HISS + transition-state theory with r2SCAN prefactors predicts that oxygen vacancy, low-density amorphous InGaZnO<sub>4</sub>, 5.24 g/cc (168-atom cell, configuration 3) (remark: a learned potential made the glass; not checked against measurements; corrected for the glass's own relaxation) has an effective activation energy of defect diffusion, charge state +2, 100 to 400 °C of 1.98 eV and a log₁₀(D₀ / cm² s⁻¹) for charge state +2, 100–400 °C of 1.1.
DD-PBE0 + transition-state theory with r2SCAN prefactors gives missing oxygen atom in amorphous In-Ga-Zn oxide with In, Ga and Zn in the atomic ratio 1:2:1 (171-atom cell, configuration 4) (remark: a learned potential made the glass; not checked against measurements; corrected for the glass's own relaxation) an effective activation energy of defect diffusion, charge state +2, 100 to 400 °C of 1.94 eV and a log₁₀(D₀ / cm² s⁻¹) for charge state +2, 100–400 °C of -1.4.
HSE06 + transition-state theory with r2SCAN prefactors gives missing oxygen atom in amorphous In-Ga-Zn oxide with In, Ga and Zn in the atomic ratio 1:1:4 (156-atom cell, configuration 3) (remark: a learned potential made the glass; not checked against measurements; the highest saddle's energy is only estimated) an effective activation energy of defect diffusion, charge state +2, 100 to 400 °C of 1.41 eV and a log₁₀(D₀ / cm² s⁻¹) for charge state +2, 100–400 °C of -1.6.
DD-PBE0 + transition-state theory with r2SCAN prefactors predicts that interstitial H in amorphous In-Zn oxide (In:Zn = 1:3) (mean over samples) (remark: a learned potential made the glass; the activation energy is too high, to judge by measurements) has an effective activation energy of defect diffusion, charge state +1, 100 to 400 °C of 1.33 eV.
HSE06 + transition-state theory with r2SCAN prefactors gives interstitial H in amorphous Ga-Zn oxide (Ga:Zn = 2:1) (168-atom sample no. 2) (remark: a learned potential made the glass; the activation energy is too high, to judge by measurements) an effective activation energy of defect diffusion, charge state +1, 100 to 400 °C of 1.12 eV and a log₁₀(D₀ / cm² s⁻¹) for charge state +1, 100–400 °C of -1.7.
HISS + transition-state theory with r2SCAN prefactors predicts that missing oxygen atom in amorphous In-Ga-Zn oxide with In, Ga and Zn in the atomic ratio 10:1:1 (177-atom cell, configuration 2) (remark: a learned potential made the glass; not checked against measurements; the highest saddle's energy is only estimated) has an effective activation energy of defect diffusion, charge state +2, 100 to 400 °C of 1.40 eV and a log₁₀(D₀ / cm² s⁻¹) for charge state +2, 100–400 °C of -2.1.
r2SCAN + transition-state theory predicts that oxygen vacancy (V_O) in amorphous indium gallium oxide with In:Ga = 1:1 (180-atom cell, configuration 7) (remark: a learned potential made the glass; not checked against measurements; corrected for the glass's own relaxation) has an effective activation energy of defect diffusion, charge state +2, 100 to 400 °C of 1.23 eV and a log₁₀(D₀ / cm² s⁻¹) for charge state +2, 100–400 °C of -3.0.
HSE06 (relaxed in HSE06) + transition-state theory with r2SCAN prefactors predicts that oxygen vacancy (V_O) in amorphous indium zinc oxide with In:Zn = 2:1 (168-atom cell, configuration 2) (remark: a learned potential made the glass; not checked against measurements) has an effective activation energy of defect diffusion, charge state +2, 100 to 400 °C of 1.02 eV and a log₁₀(D₀ / cm² s⁻¹) for charge state +2, 100–400 °C of -1.2.
r2SCAN + transition-state theory predicts that H_i in a-Ga<sub>2</sub>O<sub>3</sub> (180-atom cell, configuration 3) (remark: a learned potential made the glass; the activation energy is too high, to judge by measurements) has an effective activation energy of defect diffusion, charge state +1, 100 to 400 °C of 1.21 eV and a log₁₀(D₀ / cm² s⁻¹) for charge state +1, 100–400 °C of -1.3.
r2SCAN + transition-state theory predicts that H interstitial in amorphous In-Zn-O (In:Zn = 1:2) (156-atom cell, configuration 7) (remark: a learned potential made the glass; the activation energy is too high, to judge by measurements; a lower path may be missing) has an effective activation energy of defect diffusion, charge state +1, 100 to 400 °C of 1.19 eV and a log₁₀(D₀ / cm² s⁻¹) for charge state +1, 100–400 °C of -1.1.
DD-PBE0 + transition-state theory with r2SCAN prefactors predicts that H at an interstitial site in amorphous In-Ga-Zn oxide (In:Ga:Zn = 4:1:1 at. ratio) (174-atom cell, configuration 6) (remark: a learned potential made the glass; the activation energy is too high, to judge by measurements) has an effective activation energy of defect diffusion, charge state +1, 100 to 400 °C of 1.68 eV and a log₁₀(D₀ / cm² s⁻¹) for charge state +1, 100–400 °C of 0.1.
DD-PBE0 + transition-state theory with r2SCAN prefactors gives H at an interstitial site in amorphous In-Ga-Zn oxide (In:Ga:Zn = 5:1:6 at. ratio) (162-atom cell, configuration 4) (remark: a learned potential made the glass; the activation energy is too high, to judge by measurements) an effective activation energy of defect diffusion, charge state +1, 100 to 400 °C of 1.01 eV and a log₁₀(D₀ / cm² s⁻¹) for charge state +1, 100–400 °C of -1.5.
r2SCAN + transition-state theory predicts that missing oxygen atom in amorphous In-Ga-Zn oxide with In, Ga and Zn in the atomic ratio 4:2:3 (168-atom cell, configuration 1) (remark: a learned potential made the glass; not checked against measurements) has an effective activation energy of defect diffusion, charge state +2, 100 to 400 °C of 1.31 eV and a log₁₀(D₀ / cm² s⁻¹) for charge state +2, 100–400 °C of -1.9.
HISS + transition-state theory with r2SCAN prefactors predicts that missing oxygen atom in amorphous In-Ga-Zn oxide with In, Ga and Zn in the atomic ratio 1:1:2 (162-atom cell, configuration 8) (remark: a learned potential made the glass; not checked against measurements; corrected for the glass's own relaxation) has an effective activation energy of defect diffusion, charge state +2, 100 to 400 °C of 1.80 eV and a log₁₀(D₀ / cm² s⁻¹) for charge state +2, 100–400 °C of 0.3.
DD-PBE0 + transition-state theory with r2SCAN prefactors gives interstitial H in amorphous In-Ga oxide (In:Ga = 1:2) (180-atom sample no. 7) (remark: a learned potential made the glass; the activation energy is too high, to judge by measurements) an effective activation energy of defect diffusion, charge state +1, 100 to 400 °C of 1.29 eV and a log₁₀(D₀ / cm² s⁻¹) for charge state +1, 100–400 °C of -1.8.
HSE06 + transition-state theory with r2SCAN prefactors predicts that missing oxygen atom in amorphous In-Ga-Zn oxide with In, Ga and Zn in the atomic ratio 3:1:1 (168-atom cell, configuration 1) (remark: a learned potential made the glass; not checked against measurements) has an effective activation energy of defect diffusion, charge state +2, 100 to 400 °C of 1.50 eV and a log₁₀(D₀ / cm² s⁻¹) for charge state +2, 100–400 °C of -0.1.